DFT results

When Mg3V2O5 [C2/m] is calculated with LDA+U, the spin-spiral twist rate from the generalised Bloch theorem is 514 ° per nm.
We ran LDA on tetragonal WFePt₂ [I4/mmm, No. 139] and found that its spin-spiral twist rate from the generalised Bloch theorem is 0 ° per nm.